{"formula": "quartz (silicon dioxide)", "sg": "P3₂21", "case": "native O interstitial (Oᵢ), charge +1, spin 1/2, about C1 symmetry, nucleus: O with 1 O at 1.31 Å and 1 Si at 1.77 Å, part of the defect, 1.31 Å from the atom with the most spin", "xc": "DD-PBE0 on HSE06 geometries", "isotropic ¹⁷O hyperfine coupling a [MHz]": -61.4, "axial ¹⁷O hyperfine coupling b (A∥ = a + 2b) [MHz]": -88.9, "quadrupole coupling eQVzz/h of ¹⁷O [MHz]": -13.6, "net spin on the atom (in its Voronoi cell) [electrons]": 0.483}
{"formula": "ZrAuGa", "sg": "P-6m2", "case": "DFT-r2SCAN optimised crystal structure", "xc": "r2SCAN + SOC", "product ρλ of resistivity and mean free path (constant mean free path, along a) [×10⁻¹⁶ Ω m²]": 44.0, "product ρλ of resistivity and mean free path (constant mean free path, along c) [×10⁻¹⁶ Ω m²]": 38.0, "product ρλ of resistivity and mean free path (constant mean free path, from the conductivity's mean over directions) [×10⁻¹⁶ Ω m²]": 41.8}
{"formula": "non-crystalline Al₂O₃", "case": "reaction Al-O + CH3OH → Al-OCH3 + H-O of one molecule with one Al-O bond, one bond chosen for a low-lying TS, d(Al–O) = 2.08 Å, ∠Al–O–Al = 88° and 125° from this bond, 5 O on the attacked Al, 3 Al on the leaving O", "xc": "r2SCAN+rVV10", "remark": "barely checked against measurements; a learned potential made the glass; other bonds change too; probably about 0.2 eV too low, to judge by coupled cluster on molecules; the search is unsure in glasses with a metal; next to no barrier is left with zero-point energy; the attacked bond doesn't fully break; a higher saddle may lie on the way", "activation barrier (from the molecule's lowest state beside the bond) [eV]": 0.05}
{"formula": "BH₂OH/Mo(110)", "xc": "rev-vdW-DF2", "shortest bond from adsorbate B to surface Mo [Å]": 2.31, "shortest bond from adsorbate H to surface Mo [Å]": 1.94, "shortest bond from adsorbate O to surface Mo [Å]": 2.27, "longest B-H bond length within the adsorbate [Å]": 1.30, "B-O bond length within the adsorbate [Å]": 1.46, "O-H bond length within the adsorbate [Å]": 0.98}
{"formula": "additional Cl atom in a-Ta₃₆Si₁₄N₅₀", "case": "in one cell, at the highest saddle of the easiest endless path, with nearby atoms Ta 2.25, N 2.30, Ta 2.31, Ta 2.45, N 2.53, Ta 2.79 Å away", "xc": "DFT (r2SCAN)", "remark": "a learned potential made the glass; no mode is imaginary here, as the unstable one also moves the host", "vibrational frequency of Cl in the fixed host (lowest of three modes) [cm⁻¹]": 115, "vibrational frequency of Cl in the fixed host (middle of three modes) [cm⁻¹]": 406, "vibrational frequency of Cl in the fixed host (highest of three modes) [cm⁻¹]": 482}
{"formula": "unsupported 10-cation-layer slab model of the rutile (P42/mnm) TiO₂ (001) surface", "case": "2×2 lateral supercell (A = 84 Å²), top and bottom surfaces each carrying 8 H₂O", "xc": "one-shot HSE06 on r2SCAN+rVV10 orbitals and geometries", "remark": "not checked against measurements; sensitive to the arrangement of H; one-shot gaps come out too wide in this compound; the k-mesh can miss a band edge", "electron affinity (from the bulk band edge, mean of both faces) [eV]": 2.95}
{"formula": "amorphous InGaZnO_x (In/Ga/Zn molar ratio 4/2/3)", "case": "O atom (bonded to 2 In and 2 Zn at 1.91 to 2.28 Å), defect-free, melt-quenched sample 5", "xc": "HSE06 on r2SCAN geometries", "remark": "such values missed their lab check; a learned potential made the glass", "quadrupole coupling C_Q of ¹⁷O [MHz]": 2.13}
{"formula": "amorphous Ga₂O₃ (a-Ga₂O₃)", "case": "O atom (bonded to 3 Ga; 2.55 Å from the defect) at interstitial H (charge -1; as H on metal; nearest metals Ga at 1.6 Å, Ga at 1.9 Å, Ga at 2.8 Å, Ga at 2.9 Å and Ga at 2.9 Å)", "xc": "DFT (r2SCAN)", "remark": "not checked against measurements; a learned potential made the glass; usually not the lowest form at this charge; without the cell's charged background, about 0.2 eV higher per unit of positive charge; with the core hole its sign may differ", "initial-state O 1s binding-energy shift (relative to its element's mean in the defect-free film) [eV]": -0.04, "initial-state O 1s binding-energy shift (relative to the same atom without the defect) [eV]": -0.38}
{"formula": "monoclinic zirconium dioxide", "case": "Zr-site vacancy (VZr), charge -3, spin 1/2, about C1 symmetry, nucleus: O with 2 Zr at 2.06 to 2.12 Å and 1 O at 2.20 Å, with the most spin", "xc": "r2SCAN on HSE06 geometries", "remark": "this charge is never the stable one; in a test radical the isotropic part was over 25% off the all-electron value", "isotropic ¹⁷O hyperfine coupling a [MHz]": -88.5, "axial ¹⁷O hyperfine coupling b (A∥ = a + 2b) [MHz]": -116}
{"formula": "gaseous NHtBu⁻", "case": "singlet, anion of: tert-butylaminyl radical", "xc": "ωB97X-D3(BJ)", "shortest C-H bond length [Å]": 1.103, "longest C-H bond length [Å]": 1.111, "shortest C-C bond length [Å]": 1.541, "longest C-C bond length [Å]": 1.558, "C-N bond length [Å]": 1.439, "N-H bond length [Å]": 1.025}
{"formula": "clean Ti-terminated TiN(111) surface with an adsorbed Ag_2 cluster", "case": "minimum-energy configuration found, non-reacted with the surface", "xc": "RPBE", "remark": "the same calculation in r2SCAN+rVV10 missed its lab check; the program warned about an electronic state; the slab's magnetism may be an artefact", "binding energy per atom against isolated adatoms (positive if bound) [eV]": 0.03, "energy to detach one atom as an isolated adatom [eV]": 0.06, "energy per atom relative to the bulk metal [eV]": -0.51, "binding energy per atom against free atoms (positive if bound) [eV]": 2.53}
{"formula": "clean (111) surface of rhodium", "case": "F atom (bonded to 3 Rh of the surface; one of 2 alike) of reacted F2 (split into 2 × F (on Rh)), areal coverage of 1.01 per square nanometer", "xc": "r2SCAN+rVV10", "remark": "other products may be lower", "shortest bond length F-Rh (to the surface) [Å]": 2.19, "longest bond length F-Rh (to the surface) [Å]": 2.23, "height above the adsorbate-free surface's top heavy atom [Å]": 1.6}
{"formula": "orthorhombic Pca2_1 ZrO₂ with Al and Ti on 12.5% and 6.25% of the cation sites and compensating V_O on 3.12% of the O sites", "case": "unstressed, disorder represented by a single Zr₂₆Al₄Ti₂O₆₂ quasirandom cell", "xc": "DFT (r2SCAN)", "mean static permittivity (at fixed strain)": 25.5, "static permittivity along the long axis a (at fixed strain)": 20.9, "static permittivity along b (at fixed strain)": 27.0, "static permittivity along the polar axis c (at fixed strain)": 28.5}
{"formula": "vapor-phase SiH₄ addition to OsO₄ producing OsH(O)₃(SiH₃O)", "xc": "ωB97M-V//ωB97X-D3(BJ)", "Eckart tunneling factor at the highest transition state (100 °C)": 1.1, "Eckart tunneling factor at the highest transition state (200 °C)": 1.1, "Eckart tunneling factor at the highest transition state (300 °C)": 1.1, "Eckart tunneling factor at the highest transition state (400 °C)": 1}
{"formula": "phosphosilicate glass (P/Si molar ratio 0.125, simulated as Si₃₂P₄O₇₄)", "case": "reaction Si-O + NH3 → Si-NH2 + H-O of one molecule with one Si-O bond, for one representative 1.62 Å Si–O bond, attacked Si coordinated by 4 O, leaving O by 2 Si, Si–O–Si angle 131°", "xc": "transition-state theory on r2SCAN+rVV10", "remark": "not checked against measurements; the glass is a bond-switching model; no tunnelling or back reaction", "log10 of the prefactor in s⁻¹ (including the zero-point term, 900 °C)": 11.2}
{"formula": "gas-phase dissociative ionization e⁻ + TeEtF → TeF + C2H5⁺ + 2 e⁻", "xc": "ωB97M-V//ωB97X-D3(BJ)", "remark": "not checked against measurements", "thermochemical threshold energy at 0 K [eV]": 10.20}
{"formula": "loss of one H atom from adsorbed CH₃CH(CH₃)NCHCHNC(CH₃)CH₃ to the Al/Ni-terminated NiAl(110) surface, leaving CH₃CH(CH₃)NCHCHNC(CH₂)CH₃* and H*", "xc": "RPBE//rev-vdW-DF2", "activation barrier from the adsorbed reactant [eV]": 1.06}
{"formula": "reaction NbH₃(g) + e⁻ → NbH₂⁻(g) + H(g)", "xc": "ωB97M-V//ωB97X-D3(BJ)", "remark": "not checked against measurements; a structure keeps a stray imaginary mode", "thermochemical threshold energy at 0 K [eV]": 1.84}
{"formula": "intermediate in the aqueous oxidation of the Si-Si bond of SiH2(OH)-Si(SiH3)(GeH3)2 (a cluster model of SiGe) by HO2⁻", "case": "3 further explicit waters, etchant at 1 mol/L, multistep oxidation; at this point: adduct", "xc": "ωB97M-V/SMD//B3LYP-D4", "Si-Si Wiberg bond order (bond to the leaving group)": 0.87, "intrinsic atomic orbital charge on the central Si [e]": 0.93, "intrinsic atomic orbital charge on the leaving Si [e]": -0.15}
{"formula": "As on the Si site at the (114)[1-10] symmetric tilt grain boundary in C11b MoSi₂", "case": "replacing the least crowded silicon atom, one solute atom for every 0.81 nm²", "xc": "DFT (r2SCAN)", "remark": "not checked against measurements", "segregation energy from a substitutional site in bulk MoSi2 (negative if bound) [eV]": -0.42}
{"formula": "borophosphosilicate glass with three B and two P to 14 Si (modelled as Si28B6P4O75)", "case": "reaction P-O + NH3 → P-NH2 + H-O of one molecule with one P-O bond, at one 1.58 Å bond picked for a low transition state and for a low product, with the attacked P bonded to 4 O, and the leaving O to 1 P and 1 Si at an angle of 122° to the bond", "xc": "r2SCAN+rVV10", "remark": "the glass is a bond-switching model", "zero-point correction to the transition-state energy (relative to the free gas and the empty glass) [eV]": 0.09}
{"formula": "the gas-phase dissociation MoCp(NH2)⁻ → MoCp + NH2⁻", "xc": "ωB97M-V//ωB97X-D3(BJ)", "remark": "not checked against measurements", "dissociation energy at 0 K [eV]": 3.95}
{"formula": "Cu at the (10-12)[1-210] symmetric tilt grain boundary in hcp Ru", "case": "one solute atom per 0.69 nm²", "xc": "DFT (r2SCAN)", "remark": "only its sign was checked against measurements", "Rice-Wang change in the work of separation per solute atom (negative if embrittling) (solute at its most stable site on either fracture surface) [eV]": -0.72, "change in the work of separation per area (solute at its most stable site on either fracture surface) [J/m²]": -0.17}
{"formula": "(110) face of bare tungsten", "case": "ordered monolayer of the amine C8H19N (R-NH2 → RNH2*, R = octyl), areal density 4.04 nm⁻², 2-molecule supercell", "xc": "optB88-vdW on rev-vdW-DF2 geometries", "remark": "this kind of calculation missed its lab check; such changes were mostly too negative; noisy by about 0.05 eV", "change in work function on coating [eV]": -2.72}